## antiperovskite Sr3PbO
MACE-MPA-0 (machine-learned potential) results
formation energy: -1.5 eV per atom

## ordered GaP0.5Sb0.5 [P3m1], (11-20) face, 6.2 Å thin film
PBE results
ionization potential: 5.0 eV